Simulation summary

Calculations on ZrB (zirconium monoboride) [Pbam] with PBE yield a bulk modulus B of 162 GPa.